Co₂VGeSi₂ in P4/mmm, No. 123 / LDA (remark: doubtful: it includes the strain energy of another functional's geometry) / heat of formation -0.3 eV/atom
Al₃P₂As in C2/c, No. 15 / r2SCAN / volume per atom 17 A^3/atom
Ir₅CoAl₄ in P4/mmm, No. 123, pressure: 20 GPa / PBEsol / a-axis lattice constant 2.906 Å / cell length c 14.63 Å / density 15.16 g/cc / mean nearest-neighbor separation 2.506 Å / shortest Al nearest-neighbour distance 2.489 Å / maximum first-shell bond length around aluminum 2.965 Å
ordered Al₀.₅Ga₀.₅N in P3m1, No. 156 / PBEsol / transverse sound velocity vt of the polycrystalline aggregate 4.880 km/s / θD from the mean sound velocity 727.8 K
RbTlHg₂Sb₂ in P-3m1, No. 164, in the CsTlHg₂Sb₂ lattice / PBEsol / VRH shear modulus G 10.91 GPa / VRH Young's modulus 28.24 GPa / C11 60.78 GPa / C12 35.31 GPa / C13 12.35 GPa / C33 17.76 GPa
In₃As₂Sb in Immm, No. 71, +3% (001) biaxial strain / PBEsol / volume per atom 25 A^3/atom
PtBiSn₆ in R-3, No. 148 / HSE06 / DOS near EF (about ±0.2 eV) 0.490 states/eV per atom
AgH₄WNO₄ in I-4, No. 82 / DD-RSH-CAM / computed E_gap 7.0 eV
ZnBi₂PbO₆ in R3, No. 146 / PBEsol / computed lowest direct bandgap 1.046 eV
La4Bi3Te in Cmmm / r2SCAN / DOS near EF (about ±0.4 eV) 0.342 states/eV per atom / E − E(I4/mmm ordering) 1.578 meV/atom
C₁₈Cl₁₂ in C2/c, No. 15 / PET-MAD-S 1.6+D3(BJ) (machine-learned potential) / heat of formation 0.0 eV/atom
Co₂Ag in I4/mcm, No. 140 / MACE-MPA-0 (machine-learned potential) / wavenumber of the lowest-lying optical phonon at the Brillouin zone centre (negative if imaginary) -104.1 cm⁻¹